DFT results

bare Cu(111) surface, Bi atom (bonded to 3 Cu of the surface) of reacted BiCl3 (split into Bi (on Cu) and 3 × Cl (on Cu)), surface coverage 1.14 nm⁻²; r²SCAN ΔSCF on r²SCAN+rVV10 geometries (remark: not checked against measurements; other products may be lower); work-function-corrected Bi 4f7/2 binding energy shift vs. Bi with 3 bonded Cl neighbours in BiCl3 vapour (Φ of the adsorbate-free surface added): -5.63 eV; bismuth 4f7/2 chemical shift (initial-state part, relative to bismuth bonded to 3 Cl in BiCl3 vapour, after adding the work function of the surface without adsorbates): -2.00 eV; final-state (FS) term of the Bi 4f7/2 CLS (ref. Bi bound to 3 Cl in BiCl3 gas, adsorbate-free surface WF added): -3.63 eV